Simulation summary

| Formula | Space group | Case | Method | Remark | Result |
|---|---|---|---|---|---|
| cubic Ir6Y2B | Fm-3m | -1% biaxial strain in the (001) plane | GGA-PBEsol | - | volume per atom 14.9 Å^3/atom |
| monoclinic Ag2Ca3AsP3 | Cm | - | HSE06 | - | volume per atom 21.8 Å^3/atom |
| trigonal CaSrO2 | P-3m1 | P-3m1 order with 38% unlike pairs | MACE-MPA-0 (machine-learned potential) | - | enthalpy of formation -2.85 eV atom⁻¹ |
| trigonal Al3Cu5Ni4 | P3m1 | - | r²SCAN | - | density of electronic states g(E) within roughly 0.4 eV on either side of the Fermi level 0.454 states/eV per atom |
| monoclinic Sn2H2Cl4 | P21/c | - | rVV10 | - | electron band mass 1.38 m0 |
| trigonal TaW3S6Se2 | P3m1 | - | GFN1-xTB (tight binding) | without LO-TO splitting | highest-frequency Γ mode without LO–TO splitting 440 cm⁻¹ |
| trirutile-type Bi2MgO6 | - | - | GGA-PBEsol | - | enthalpy of formation -1.35 eV atom⁻¹ |
| orthorhombic CoRu3NbTi3 | Amm2 | - | MACE-MPA-0 (machine-learned potential) | - | shear modulus (VRH average) 68.36 GPa; modulus of elasticity (Hill average) 184.4 GPa; Poisson's ratio from the Hill-averaged bulk and shear moduli 0.348; polycrystalline P-wave velocity 5.883 km s⁻¹; shear sound speed (polycrystalline) 2.838 km s⁻¹; Θ_D (elastic) 388.2 K |